Simulation summary

MACE-MPA-0 (machine-learned potential) gives BiAuO2 (space group P63/mmc) a lowest q = 0 optical phonon frequency ν_opt (minus sign if imaginary) of 21.07 1/cm.
PET-MAD-S 1.6 (machine-learned potential) predicts that Cu2Si2PBi3 (space group C2) has a lowest q = 0 optical phonon frequency ν_opt (minus sign if imaginary) of 42.14 1/cm.
GFN1-xTB (tight binding) predicts that In5NAs4 (space group I4/mmm) has a lowest q = 0 optical phonon frequency ν_opt (minus sign if imaginary) of -77.94 1/cm.
DFT-PBEsol gives Ir2CoNi13 (space group P4/mmm) a lowest q = 0 optical phonon frequency ν_opt (minus sign if imaginary) of -105.9 1/cm.
DFT-PBEsol gives PtRu (space group P4/mmm) a lowest q = 0 optical phonon frequency ν_opt (minus sign if imaginary) of 162.5 1/cm.
MACE-MPA-0 (machine-learned potential) gives BiNdSbO4Cl (space group I4/mmm) a lowest q = 0 optical phonon frequency ν_opt (minus sign if imaginary) of 53.14 1/cm.
SevenNet-0 (machine-learned potential) predicts that TiMnFe4 (space group F-43m) has a lowest q = 0 optical phonon frequency ν_opt (minus sign if imaginary) of 97.63 1/cm.
CHGNet 0.3.0 (machine-learned potential) predicts that TaFe2MgO6 (space group R3) (remark: not the ground state) has a lowest q = 0 optical phonon frequency ν_opt (minus sign if imaginary) of 100.4 1/cm.
DFT-PBEsol predicts that Cu15Ir (space group P-6m2) has a lowest q = 0 optical phonon frequency ν_opt (minus sign if imaginary) of 73.30 1/cm.
DFT-PBEsol gives Sc4SiGe3 (space group Cm) a lowest q = 0 optical phonon frequency ν_opt (minus sign if imaginary) of 114.7 1/cm.
PET-OMat-S (machine-learned potential) gives Hf3ZrSi3Ge (space group Pm) a lowest q = 0 optical phonon frequency ν_opt (minus sign if imaginary) of 104.1 1/cm.
SevenNet-0 (machine-learned potential) predicts that Ag4CuCo3 (space group P4/mmm) has a lowest q = 0 optical phonon frequency ν_opt (minus sign if imaginary) of 36.14 1/cm.
hybrid DFT (HSE06) predicts that AlTa2V3 (space group P4/mmm) has a lowest q = 0 optical phonon frequency ν_opt (minus sign if imaginary) of 74.70 1/cm.
PET-MAD-S 1.6 (machine-learned potential) gives Ge3Sn2SiN8 (space group Pm) a lowest q = 0 optical phonon frequency ν_opt (minus sign if imaginary) of 82.16 1/cm.
PET-OMat-S (machine-learned potential) gives InPt2Pu2 (space group P4/mbm) (remark: not the ground state) a lowest q = 0 optical phonon frequency ν_opt (minus sign if imaginary) of 50.42 1/cm.
MACE-MPA-0 (machine-learned potential) gives Li7Ni2 (space group P-31m) a lowest q = 0 optical phonon frequency ν_opt (minus sign if imaginary) of -61.37 1/cm.